Calculated properties

fluorinated monoclinic HfO2(001), with 7.6 bridging F per nm², surface Hf atom (bonded to 4 O and 2 F, and to N of the adsorbate; 0.9 Å below the adsorbate-free surface's top heavy atom; one of 2 alike) beside intact adsorbed HfCp(NMe2)3, coverage 0.95 per nm² by r2SCAN+rVV10 (remark: one of several forms of this termination; the surface is metastable, as it has a lower form) → Hf-O bond length (min) 1.94 Å, longest Hf-O bond distance 2.44 Å, Hf-F bond length (min) 2.10 Å, longest Hf-F bond distance 2.16 Å, bond length between surface Hf and adsorbate N 2.34 Å